{"formula": "W(110) + 0.5 ML O (2×1, 3-fold hollow) + 14.2 F(ads) per nm²", "case": "1.13 nm² cell", "xc": "r²SCAN+rVV10", "remark": "a rebuilt layer, which a real surface needn't reach; from a provisional projection", "arithmetic mean of the F-W ICOHP over added F atoms bonded to 1 W [eV]": -6.81, "⟨ICOBI⟩(F–W), added F, CN_W = 1": 0.81}